Calculated properties

With sX-LDA, we obtain for triclinic NbRbI₄Cl₂ [P1̄] a calculated bandgap of 0.98 eV.